Mn2GeSe4 (I-42m, no. 121), (101) face, 5.1 Å thin film
functional: LDA
remark: not the ground state
maximum atom-resolved spin moment: 4.135 μB